DFT results

Compound & Case & Method & Remark & Fermi level above the amorphous InGaZnO$_4$ VBM at which charge states +2 and +1 have equal formation energy [eV] \\
\hline
defect complex of an oxygen vacancy and an added hydrogen atom near the a-SiO$_2$/a-InGaZnO$_4$ heterointerface & in the amorphous InGaZnO$_4$, 2.2 Å away from interface 1 & DFT-HSE06 & one site in one model; a metastable level; the passivant doesn't stay bonded at the defect; includes a wider rearrangement of the stack; its depth differs with its charge; this method missed its lab check & 1.62 \\